First-principles data

Q: What does HSE06 + transition-state theory with a kT/h prefactor give for a dangling bond on an N atom bonded to three Ga, near the Al₂SiO₅–GaN(0001) interface (1.1 Å into the GaN from interface 2, the N face, (000-1), of GaN against Al2SiO5, total charge +1, reaction: among the atoms of N-H + H on an anion, a step that breaks N-H and O-H and forms N-H and O-H) (remark: one path at one site in one model; a more direct path may be much lower; more than one step, with one saddle converged; not checked against measurements)?
A: The zero-point-corrected log10 of the reverse reaction rate in s⁻¹ at 125 °C is -8.2 and the zero-point-corrected log10 of the reverse reaction rate in s⁻¹ at 400 °C is 0.6.

Q: What does HSE06 + transition-state theory with a kT/h prefactor give for a vacant N site close to the coherent, pseudomorphic Al₀.₂₅Ga₀.₇₅N/GaN(0001) interface (1.0 Å into the Al0.25Ga0.75N from interface 1, the Ga face, (0001), of GaN against Al0.25Ga0.75N, total charge +1, reaction: the N vacancy + H2 → 2 H on its cations) (remark: one path at one site in one model; not checked against measurements)?
A: The zero-point-corrected log10 of the reverse reaction rate in s⁻¹ at 125 °C is -11.2 and the zero-point-corrected log10 of the reverse reaction rate in s⁻¹ at 400 °C is -1.1.

Q: What does HISS + transition-state theory with a kT/h prefactor give for an O vacancy near the interface of HfO2/SiO2 on Si0.75Ge0.25(001) strained to Si (0.7 Å into the amorphous SiO2 from interface 1, the upper (001) face of Si0.75Ge0.25 against SiO2, total charge 0, reaction: Si-Si + HF → Si-F + H-Si) (remark: one path at one site in one model; the products have a lower arrangement; not checked against measurements)?
A: The zero-point-corrected log10 of the reverse reaction rate in s⁻¹ at 125 °C is -24.8 and the zero-point-corrected log10 of the reverse reaction rate in s⁻¹ at 400 °C is -9.2.

Q: What does LC-ωPBE + transition-state theory with a kT/h prefactor give for an O vacancy near the SiO₂/Si(001) interface (model 3) (5.7 Å into the amorphous SiO2 from interface 1, total charge 0, reaction: Si-Si + a free H atom → Si• + H-Si, or a bridge of H) (remark: one path at one site in one model; not checked against measurements)?
A: The zero-point-corrected log10 of the reverse reaction rate in s⁻¹ at 125 °C is -13.0 and the zero-point-corrected log10 of the reverse reaction rate in s⁻¹ at 400 °C is -2.2.

Q: What does r2SCAN + transition-state theory with a kT/h prefactor give for V_N near the SiO₂/Al₀.₂₅Ga₀.₇₅N interface on the polar faces of Al₀.₂₅Ga₀.₇₅N (3.9 Å into the Al0.25Ga0.75N from interface 1, the metal face, (0001), of Al0.25Ga0.75N against SiO2, total charge +2, reaction: H in the N vacancy → the vacancy + H on a nearby anion) (remark: one path at one site in one model; the products have a lower arrangement; not checked against measurements)?
A: The zero-point-corrected log10 of the reverse reaction rate in s⁻¹ at 125 °C is 4.3 and the zero-point-corrected log10 of the reverse reaction rate in s⁻¹ at 400 °C is 8.1.

Task: estimate the HSE06 + transition-state theory with a kT/h prefactor result for a Si dangling bond (backed by three C) near the interface of nitrided SiO2 on the polar faces of 4H-SiC (0.7 Å into the 4H-SiC from interface 1, the Si face, (0001), of 4H-SiC against nitrided SiO2, total charge +1, reaction: Si-H → bare Si + H on a nearby anion) (remark: one path at one site in one model; this method missed its lab check).
Answer: zero-point-corrected log10 of the reverse reaction rate in s⁻¹ at 125 °C 3.0 and zero-point-corrected log10 of the reverse reaction rate in s⁻¹ at 400 °C 7.3